First-principles data

r²SCAN+rVV10 predicts that a freestanding (011)-oriented HfO₂ thin film 12 cation layers thick, cut from the ferroelectric orthorhombic Pca2_1 phase (without surface passivation, polar axis along [001]) (remark: not checked against measurements; it may have no barrier to the lower form; only metastable) has a vacuum-level shift on going from the negatively to the positively polarised face of -3.52 eV.
HSE06 on r²SCAN+rVV10 geometries predicts that a free-standing (011) film of 8 cation layers cut from polar orthorhombic (Pca21) Hf0.5Zr0.5O2 (polar axis c, Hf and Zr in alternate planes, at -3% biaxial strain, bare) (remark: not checked against measurements; it may have no barrier to the lower form; only metastable) has a vacuum-level shift on going from the negatively to the positively polarised face of -1.64 eV.
r²SCAN on r²SCAN+rVV10 geometries predicts that a freestanding (011)-oriented ZrO₂ thin film 8 cation layers thick, cut from the ferroelectric orthorhombic Pca2_1 phase (polar axis [001], F-substituted surfaces, 3 O per 38 Å² on each face exchanged for 2 F apiece) (remark: not checked against measurements) has a vacuum-level shift on going from the negatively to the positively polarised face of -0.36 eV.